Computed values

We ran GGA-PBEsol on tetragonal OsBeSi in I4mm and found that its min. optical phonon freq. at Γ (imag. as negative) is 285.1 cm-1, its average high-frequency dielectric constant is 15.82 and its mean long-wavelength refractive index is 3.977. When triclinic Cd2CoC10N4O8H14Cl4 in P-1 is calculated with GGA-PBEsol (remark: doubtful), the min. optical phonon freq. at Γ (imag. as negative) is 45.28 cm-1.